{"compound": "PH₃ adsorbed on GaN(0001) with 3/4 ML F (three F per four top Ga atoms)", "system": "molecular adsorption, coverage 0.95 nm⁻²", "method": "rev-vdW-DF2//r²SCAN+rVV10", "remark": "not checked against measurements; the slab has an unscreened polarization field; a bond of the surface opens", "E_ads (negative for stable adsorption) [eV]": -1.60}
{"compound": "SiH3Cl adsorbed on Ru/Si-terminated CsCl-type RuSi(110) precovered with 3.1 PF3 per nm²", "system": "lateral cell area: 0.97 nm²", "method": "r²SCAN+rVV10//rev-vdW-DF2", "remark": "the same calculation in rev-vdW-DF2 missed its lab check on clean surfaces; it may split as it lands", "adsorption energy (negative values indicate binding) [eV]": -1.47}
{"compound": "Hf(NMe2)4 adsorbed on bare zinc-blende ZnS(110)", "system": "molecular adsorption, coverage 0.82 nm⁻²", "method": "r²SCAN+rVV10", "remark": "this method missed its lab check", "E_ads (negative for stable adsorption) [eV]": -2.02}
{"compound": "SiH₄ on Si-terminated PtSi(011) (cell axes b < a < c) pre-covered with 6.3 Cl/nm²", "system": "lateral cell area: 1.58 nm²", "method": "r²SCAN+rVV10//rev-vdW-DF2", "remark": "the same calculation in rev-vdW-DF2 missed its lab check on clean surfaces", "adsorption energy (negative values indicate binding) [eV]": -0.19, "shift in adsorption energy vs. the clean surface (positive if weaker) [eV]": 0.05}
{"compound": "CH₃CH₂I on CH₂CHCH₂-precovered Ir(111) (2.9 CH₂CHCH₂/nm²)", "system": "lateral cell area: 1.03 nm²", "method": "optB88-vdW//rev-vdW-DF2", "remark": "the same calculation in rev-vdW-DF2 missed its lab check on clean surfaces", "adsorption energy (negative values indicate binding) [eV]": -0.81, "shift in adsorption energy vs. the clean surface (positive if weaker) [eV]": 0.33}
{"compound": "adsorbed (CH₃)₂NNH₂ on a ruthenium (0001) surface already covered with 1.3 ethylbenzene molecules per square nanometer", "system": "1.59 nm² cell, PhEt: ethylbenzene", "method": "r²SCAN+rVV10//rev-vdW-DF2", "remark": "the same calculation in rev-vdW-DF2 missed its lab check on clean surfaces", "adsorption energy (negative values indicate binding) [eV]": -1.64}
{"compound": "AlI₃ adsorbate on the RhAl(110) slab with mixed Al–Rh termination and a pre-existing adlayer of 3.0 CH₂CHCH₂ units per nm²", "system": "lateral cell area: 1.01 nm²", "method": "RPBE//rev-vdW-DF2", "remark": "the same calculation in rev-vdW-DF2 missed its lab check on clean surfaces", "adsorption energy (negative values indicate binding) [eV]": -0.38}
{"compound": "HNMe2 adsorbed on InP(100)-(2×2), ending in P dimers with one H each", "system": "molecular adsorption, coverage 0.72 nm⁻²", "method": "RPBE-D3//r²SCAN+rVV10", "remark": "not checked against measurements", "E_ads (negative for stable adsorption) [eV]": -0.52}
{"compound": "C₂H₄ on η2-CuAl(001) with mixed Al/Cu termination (cell axes ordered b < c < a)", "method": "optB88-vdW//rev-vdW-DF2", "remark": "the same calculation in rev-vdW-DF2 missed its lab check", "adsorption energy (negative values indicate binding) [eV]": -1.48, "formation energy referenced to gas-phase CH₄ and H₂ [eV]": 0.84}
{"compound": "ZnEt2 adsorbed on Ge(100)-(2×1), with one SH and one H on each dimer, and every SH on the same side of the row", "system": "molecular adsorption, coverage 0.78 nm⁻²", "method": "HSE06-D3//r²SCAN+rVV10", "remark": "not checked against measurements; at best metastable, as a reacted form is lower in r2SCAN+rVV10", "E_ads (negative for stable adsorption) [eV]": -0.73}
{"compound": "SiH3(NMe2) adsorbed on α-cristobalite SiO2(101) with 4.9 NH2 per nm²", "system": "molecular adsorption, coverage 0.61 nm⁻²", "method": "RPBE-D3//r²SCAN+rVV10", "remark": "not checked against measurements; the surface is metastable, as it has a lower form", "E_ads (negative for stable adsorption) [eV]": -0.49}
{"compound": "Ni(CO)₄ adsorbed on Ni-precovered (15.6 nm⁻²) Si-terminated NiSi₂(111)", "system": "lateral cell area: 1.15 nm²", "method": "r²SCAN+rVV10//rev-vdW-DF2", "remark": "the same calculation in rev-vdW-DF2 missed its lab check on clean surfaces; an adsorbed state may be short-lived; it may split as it lands", "adsorption energy (negative values indicate binding) [eV]": -1.51}
{"compound": "SiH₄/CoSi₂(111) (Si-terminated) with 3.4 EtCp/nm² preadsorbed", "system": "lateral cell area: 1.49 nm²", "method": "optB88-vdW//rev-vdW-DF2", "remark": "the same calculation in rev-vdW-DF2 missed its lab check on clean surfaces; the layer has a lower arrangement that the search missed", "adsorption energy (negative values indicate binding) [eV]": -0.34}
{"compound": "Mo(CO)6 adsorbed on Mo(321) precovered with 10.8 NH per nm²", "system": "1.67 nm² cell", "method": "r²SCAN+rVV10//rev-vdW-DF2", "remark": "the same calculation in rev-vdW-DF2 missed its lab check on clean surfaces", "adsorption energy (negative values indicate binding) [eV]": -0.56}
{"compound": "acetylacetone (enol) adsorbed on bare diamond(100), with symmetric dimers (2×1)", "system": "molecular adsorption, coverage 0.99 nm⁻²", "method": "RPBE-D3//r²SCAN+rVV10", "remark": "the same calculation in r2SCAN+rVV10 missed its lab check; at best metastable, as a reacted form is lower in r2SCAN+rVV10", "E_ads (negative for stable adsorption) [eV]": -4.46}
{"compound": "GaMe3 adsorbed on Si(111), with one OH on each top Si atom", "system": "coverage 0.87 per nm², intact", "method": "RPBE-D3//r²SCAN+rVV10", "remark": "not checked against measurements; an idealized termination", "E_ads (negative for stable adsorption) [eV]": -0.54}